crystal & symmetry & case & method & remark & result \\
\hline
LiNbO3-type TiMgO3 & - & substitutional Bi impurity at the Ti site, 1 of 8 replaced & r2SCAN & - & ΔE_sub 8.0 eV \\
(110)-oriented YSrO surface & #12 & thickness t = 7.8 Å & r2SCAN & - & work function φ 2.5 eV \\
(001)-oriented CuCd2P2O8 surface & #2 & thickness t = 6.5 Å & rVV10+U+SOC & doubtful: it includes the strain energy of another functional's geometry & surface formation energy 0.5 J m-2 \\
Mg4CaBa3 & #123 & substitutional Mn impurity at the Mg site (9-fold site), 1 of 16 replaced & BEEF-vdW & - & density of states within about 0.4 eV of the Fermi energy 1.016 states/eV per atom; spin polarization P close to the Fermi level -4.44 %; total magnetic moment per cell 4.498 Bohr magnetons; largest on-site spin moment 4.173 Bohr magnetons \\
ReW3SSe7 & #6 & substitutional N impurity at the Se site (site 5 of 7), 14.3% N-doped & r2SCAN+rVV10 & - & density of states within about 0.4 eV of the Fermi energy 0.140 states/eV per atom; total magnetic moment per cell 0.000 Bohr magnetons; largest on-site spin moment 0.000 Bohr magnetons \\
PdGeS & #29 & - & HSE06 & - & computed Eg 0.5 eV \\
post-perovskite MgGeO3 & - & substitutional Ni impurity at the Mg site, 1 of 6 replaced & HSE06 & - & unit-cell parameter a 2.802 Å; length of lattice vector b 9.379 Å; unit-cell edge length c 6.965 Å; mean dopant-site bond length (CN = 8) 2.292 Å; change in cell volume per atom 0.940 % \\
Pt2RhRu3 & #156 & neutral missing Rh atom, 54-atom supercell, referenced to the pure elements & PET-OMat-S (machine-learned potential) & - & E_form 1.7 eV \\